Calculated properties

The (0001) surface of Y<sub>2</sub>C in P-3m1 (outermost layer Y, subsurface C) was studied in r²SCAN+rVV10, where its out-of-plane displacement of outer yttrium atoms (positive away from the slab centre) equals -0.09 Å. The (010) surface of NbWB<sub>3</sub> in Cmcm (outermost layer W, subsurface B) was studied in DFT-r2SCAN, where its out-of-plane displacement of outer tungsten atoms (positive away from the slab centre) equals -0.10 Å.